## threefold-coordinated Si atom with one dangling bond and three Si neighbours, near the interface between HfSiO4 and Si(001), 0.6 Å into the Si from interface 1, the upper (001) face of Si against HfSiO4, total charge +1, reaction: Si-H + H in a bond of the channel → bare Si + H2
DFT-r2SCAN results
remark: one path at one site in one model; the H2 is bound to the site; the reactants have a lower arrangement; the same calculation in HSE06 missed its lab check
energy of the initial state relative to the neutral dangling bond alone, H2 in the gas and a hole at the valence edge of Si: -0.16 eV